Calculated properties

## rutile TiO2, (111) film clamped to the lattice of RhO2, space group C2/m, the ideal rutile cell's axes a ≤ b, single domain at 0 K and fixed strain
r²SCAN+rVV10 with PBEsol's Born charges and ε∞ results
remark: this method missed its lab check; its symmetry isn't settled; undoped rutile TiO2 comes out much too soft
lowest principal static permittivity: 84.6
middle principal static permittivity: 214
highest principal static permittivity: 383